atomic oxygen on the W(110) surface by BEEF-vdW (VASP, free layers: 2, k points: 12, layers: 4) → O adsorption energy at 1/4 ML -4.00 eV
oxygen on a monolayer of Pt on Ir on Pt(111) by PET-MAD (a learned potential, free layers: 5, layers: 8) → O adsorption energy at 1/4 ML -2.15 eV, O adsorption energy from 1/4 to 1/2 ML -1.51 eV, O adsorption energy from 1/2 to 1 ML -0.41 eV, upright O vibration at 1/4 ML 461 cm⁻¹
oxygen on the (111) face of iridium subjected to +6.5% strain by BEEF-vdW (VASP, free layers: 2, k points: 12, layers: 4) → O adsorption energy at 1/4 ML -2.17 eV, change in work function at 1/4 ML -0.03 eV
oxygen on the (0001) face of hafnium subjected to -3% strain by the mean of r2SCAN and BEEF-vdW → O adsorption energy at 1/4 ML -6.12 eV, O adsorption energy from 1/4 to 1/2 ML -5.87 eV, O adsorption energy from 1/2 to 1 ML -5.11 eV, upright O vibration at 1/4 ML 455 cm⁻¹, energy of swapping the top two layers under oxygen 0.00 eV/atom
O/Tc/Ag/Tc(0001) by the mean of r2SCAN and BEEF-vdW (remark: a layer is far from its own lattice) → O adsorption energy at 1/4 ML -3.87 eV, change in work function at 1/4 ML -0.16 eV, energy of swapping the top two layers under oxygen 0.55 eV/atom
O on Tc–Re–Tc(0001) under +1% strain by r2SCAN (VASP) → O adsorption energy at 1/4 ML -3.79 eV, upright O vibration at 1/4 ML 517 cm⁻¹
+7% strained Pt/Pt/Cu(111) slab with adsorbed O atoms by the mean of r2SCAN and BEEF-vdW → O adsorption energy at 1/4 ML -0.94 eV, energy of swapping the top two layers under oxygen 0.00 eV/atom
+2% strained Ni/Ni/Cu(111) slab with adsorbed O atoms by RPA (VASP) → O adsorption energy at 1/4 ML -2.18 eV
oxygen on a monolayer of Ir on Ru on Ir(111) at +1% strain by the mean of r2SCAN and BEEF-vdW → O adsorption energy at 1/4 ML -1.54 eV, O adsorption energy from 1/4 to 1/2 ML -0.97 eV, O adsorption energy from 1/2 to 1 ML -0.13 eV, change in work function at 1/4 ML 0.09 eV, upright O vibration at 1/4 ML 491 cm⁻¹, energy of swapping the top two layers under oxygen -0.19 eV/atom
+4%-strained Al(1 ML)/Ir(111) surface with adsorbed oxygen by r2SCAN (VASP, cutoff ev: 600, free layers: 3, k points: 12, layers: 6, spin orbit: False) → O adsorption energy at 1/4 ML -5.09 eV, upright O vibration at 1/4 ML 476 cm⁻¹
oxygen on a monolayer of Ir on Pd(111) at +1.7% strain by r2SCAN (VASP, free layers: 2, k points: 12, layers: 4, spin orbit: False) → O adsorption energy at 1/4 ML -2.62 eV, upright O vibration at 1/4 ML 413 cm⁻¹
oxygen on a monolayer of Os on Rh on Os(0001) at +4% strain by BEEF-vdW (VASP, free layers: 2, k points: 12, layers: 4) → O adsorption energy at 1/4 ML -2.94 eV
O/Pt(1 ML)/Cu/Pd(111) (ε = +0.8%) by BEEF-vdW (VASP, free layers: 2, k points: 12, layers: 4) → O adsorption energy at 1/4 ML -0.86 eV
oxygen on the (111) face of aluminum subjected to +7.5% strain by r2SCAN (VASP, four layers) → O adsorption energy at 1/4 ML -4.66 eV, O adsorption energy from 1/4 to 1/2 ML -5.17 eV
oxygen on the (111) face of gold subjected to -2% strain by HSE06 (our DFT code) → O adsorption energy at 1/4 ML 0.80 eV, change in work function at 1/4 ML 0.73 eV
oxygen on the (111) face of platinum subjected to +2.5% strain by RPA (GPAW, free layers: 2, layers: 4) → O adsorption energy at 1/4 ML -1.33 eV, O adsorption energy from 1/4 to 1/2 ML -0.91 eV
O on Re–Rh–Re(0001) under +3% strain by the mean of r2SCAN and BEEF-vdW → O adsorption energy at 1/4 ML -3.79 eV, O adsorption energy from 1/4 to 1/2 ML -3.53 eV, O adsorption energy from 1/2 to 1 ML -3.20 eV, change in work function at 1/4 ML -0.07 eV, upright O vibration at 1/4 ML 485 cm⁻¹, energy of swapping the top two layers under oxygen 0.21 eV/atom
-2%-strained Ru(1 ML)/Pd(111) surface with adsorbed oxygen by r2SCAN (our DFT code, free layers: 3, k points: 16, layers: 7) → O adsorption energy at 1/4 ML -3.17 eV
+1.6%-strained W(1 ML)/Mo(110) surface with adsorbed oxygen by the mean of r2SCAN and BEEF-vdW → O adsorption energy at 1/4 ML -4.14 eV, upright O vibration at 1/4 ML 490 cm⁻¹, energy of swapping the top two layers under oxygen -0.12 eV/atom
atomic oxygen on the Ru(0001) surface by r2SCAN (VASP, free layers: 2, k points: 12, layers: 6, spin orbit: False) → O adsorption energy at 1/4 ML -3.16 eV, upright O vibration at 1/4 ML 495 cm⁻¹
oxygen on Y(0001) at +2% strain by RPA (VASP) → O adsorption energy at 1/4 ML -6.65 eV
chemisorbed O on 1 ML of Pd on Rh-covered Ru(0001) by BEEF-vdW (VASP, free layers: 3, k points: 12, layers: 7) → O adsorption energy at 1/4 ML -0.66 eV, change in work function at 1/4 ML 0.85 eV
chemisorbed O on 1 ML of Pd on Os-covered Ru(0001) by BEEF-vdW (Quantum ESPRESSO, free layers: 2, k points: 12, layers: 6) → O adsorption energy at 1/4 ML -0.65 eV, upright O vibration at 1/4 ML 448 cm⁻¹
oxygen on the (111) face of copper subjected to -2% strain by the mean of r2SCAN and BEEF-vdW → O adsorption energy at 1/4 ML -1.42 eV, O adsorption energy from 1/4 to 1/2 ML -0.05 eV, O adsorption energy from 1/2 to 1 ML 1.37 eV, change in work function at 1/4 ML 1.04 eV, upright O vibration at 1/4 ML 482 cm⁻¹, energy of swapping the top two layers under oxygen 0.00 eV/atom
oxygen on the (0001) face of technetium subjected to -3% strain by HSE06 (our DFT code, free layers: 3, k points: 16, layers: 8) → O adsorption energy at 1/4 ML -3.47 eV, change in work function at 1/4 ML 0.35 eV
oxygen on the (110) face of molybdenum subjected to -2% strain by r2SCAN (VASP) → O adsorption energy at 1/4 ML -4.31 eV, O adsorption energy from 1/4 to 1/2 ML -4.04 eV, O adsorption energy from 1/2 to 1 ML -3.43 eV
oxygen on a monolayer of Rh on Ir(111) by BEEF-vdW (VASP, free layers: 2, k points: 12, layers: 4, spin orbit: False) → O adsorption energy at 1/4 ML -1.82 eV
O on Al–Zn–Al(111) under -2% strain by the mean of r2SCAN and BEEF-vdW → O adsorption energy at 1/4 ML -4.51 eV, change in work function at 1/4 ML 0.03 eV, energy of swapping the top two layers under oxygen 1.1 eV/atom
O/Zn(1 ML)/Os/Re(0001) (ε = +3%) by BEEF-vdW (VASP, free layers: 2, layers: 4, spin orbit: False) → O adsorption energy at 1/4 ML -2.14 eV, upright O vibration at 1/4 ML 348 cm⁻¹
oxygen on Ti(0001) at +2% strain by the mean of r2SCAN and BEEF-vdW → O adsorption energy at 1/4 ML -6.12 eV, O adsorption energy from 1/4 to 1/2 ML -5.84 eV, O adsorption energy from 1/2 to 1 ML -5.08 eV, change in work function at 1/4 ML -0.18 eV, upright O vibration at 1/4 ML 458 cm⁻¹, energy of swapping the top two layers under oxygen 0.00 eV/atom
chemisorbed O on 1 ML of Ir on Pt-covered Pd(111) by r2SCAN (VASP) → O adsorption energy at 1/4 ML -2.06 eV
oxygen on a monolayer of Mo on Tc(0001) by HSE06 (our DFT code, free layers: 3, k points: 12, layers: 6) → O adsorption energy at 1/4 ML -4.49 eV, change in work function at 1/4 ML 0.04 eV